Calculated properties

crystal & space group & case & method & remark & result \\
\hline
clean Ge(100)-p(2×2) with buckled dimers & - & N atom (in C6H18N3Sn; bonded to 2 C and Sn) of the adsorbed product of the step Sn(NMe2)4 → Sn(NMe2)3* + NMe2*, coverage 0.78 per nm² & r2SCAN on r2SCAN+rVV10 geometries & the product may have lower forms & ground-state QTAIM charge of N -1.27 e; final-state Bader charge of N, including the core-hole charge -1.19 e; Bader electron gain ΔN of the adsorbate in response to core ionization (overestimates the transferred charge) 0.40 \\
Si & - & defect pair of substitutional gold and a vanadium interstitial, charge +2, spin 1, about C2v symmetry, nucleus: Au with 4 Si at 2.42 to 2.48 Å and 1 V at 2.75 Å, part of the defect, 2.75 Å from the atom with the most spin & HSE06 hybrid DFT & transition-metal guests' couplings missed their lab check & ¹⁹⁷Au principal hyperfine coupling constant of smallest magnitude -3.93 MHz; middle-magnitude ¹⁹⁷Au hyperfine A-tensor eigenvalue 10.3 MHz; A(¹⁹⁷Au) principal value (largest in magnitude) 12.3 MHz; core-polarization contribution to the isotropic ¹⁹⁷Au hyperfine coupling 0.84 MHz \\
dissociation of adsorbed MoBr$_{4}$ into adsorbed MoBr$_{3}$ and Br on the H-covered, Si-terminated Mo$_{3}$Si(110) surface (14.8 H nm⁻²) & - & 1.35 nm² cell & harmonic transition-state theory on RPBE//rev-vdW-DF2 & the layer rearranges into a higher form than its reference, and a lower one may exist; may be too fast, as any rise to the separated fragments isn't counted & log10 γ (reaction probability per gas-phase collision with the surface, no blocking by the layer, 300 °C) -1.3 \\
clean ($\bar{1}$11) face of ZrO$_{2}$ in the monoclinic phase & - & N atom (bonded to 2 C and Si) of intact adsorbed SiH2(NEt2)2, coverage 0.75 per nm² & PBEsol ΔSCF on r2SCAN+rVV10 geometries & its lab check passed, but had no case like this & N 1s core ionization energy (relative to the vacuum level of the surface with no adsorbate, calibrated using one experimental peak) 403.22 eV \\
adsorbate-free GaN(10$\bar{1}$0) & - & ordered monolayer of the thiol C11H22S (R-SH → RS* + H*, R = undec-10-enyl, H* on a surface anion) & optB88-vdW on rev-vdW-DF2 geometries & not checked against measurements; a small difference, which magnifies errors & reaction energy per additional molecule as coverage goes from 2.43 to 3.04 nm⁻² (negative if favourable) -4.5 eV; reaction energy per additional molecule as coverage goes from 3.04 to 4.06 nm⁻² (negative if favourable) -3.8 eV \\
Mo & Im$\bar{3}$m & Mo-site V at an edge dislocation with b ∥ ⟨100⟩, Burgers vector ⟨100⟩, line along ⟨011⟩, glide plane (011), one defect per 8.9 Å of line & r2SCAN on PBEsol geometries & this method missed its lab check in other metals & segregation energy to the dislocation, sign chosen so that positive means attraction 0.45 eV \\
P-doped 2H-MoSe$_{2}$ (P63/mmc) with 1% of Se sites substituted (3.2×10²⁰ cm⁻³) & - & bulk layered crystal, periodic array of neutral dopants, at the undoped r2SCAN+rVV10 lattice, no spin-orbit coupling & r2SCAN on r2SCAN+rVV10 geometries & the same calculation in HSE06 missed its lab check & computed ΔE$_{g}$ on doping (host-like band edges) -0.047 eV \\
delta-ZnCl$_{2}$ (100) & - & reaction Zn* + 2 Cl* + 2 PEt3(g) → Zn vacancy + ZnCl2(PEt3)2(g) at a top Zn atom (originally bonded to 4 Cl), 1.82 nm² cell & HSE06-D3(BJ)//r2SCAN+rVV10 & not checked against measurements & overall reaction energy per atom removed 0.18 eV \\